First-principles data

zinc-blende silicon carbide, yttrium on the silicon site (Y_Si), charge -1, no free-carrier scattering
functional: PBEsol (partly with r²SCAN force constants) + T-matrix and Boltzmann transport
remark: the same calculation in r2SCAN missed its lab check on dopants that give free carriers; the defect's scattering is probably a little low; may not be converged in the phonon mesh; from a small supercell, whose images affect the defect strongly
κ_lat(300 K) at a defect concentration of 1×10¹⁷ cm⁻³: 477 W m⁻¹ K⁻¹
phonon heat conductivity for 1 × 10¹⁸ defects per cubic centimetre at 300 K: 445 W m⁻¹ K⁻¹
κL at 300 K with 1 × 10¹⁹ defects/cm³: 349 W m⁻¹ K⁻¹
lattice thermal conductivity κL (300 K, 1e20 defects/cm³): 185 W m⁻¹ K⁻¹